First-principles data

DFT-r2SCAN predicts that Al3Zn2Sn in P4/mmm has a ΔE_f of 0.2 eV/atom.